Computed values

silver hafnium selenide (Ag2HfSe3) (C2/m, no. 12) was studied in r2SCAN+rVV10, where its density equals 7.94 g/cm³, its energy above competing phases equals 87 meV/atom and its cohesive energy equals 4.27 eV/atom.
Hf2ZnGa5 intermetallic (P4/mmm, no. 123) was studied in DFT (PBE), where its shear modulus equals 43 GPa and its Young's modulus equals 112 GPa.
indium iridium sulfide (InIr3S5) (Pmn21, no. 31) was studied in HSE06 hybrid DFT, where its calculated least direct gap equals 0.75 eV.
Within r2SCAN meta-GGA, YCr2Si2C (P4/mmm, no. 123) is found to have a largest atomic moment of 1.35 μB, a magnetisation of 0.00 T, a size of the spin polarisation at Fermi level of 0.0 % and a lead of parallel spins over the best other order of -18 meV per magnetic atom.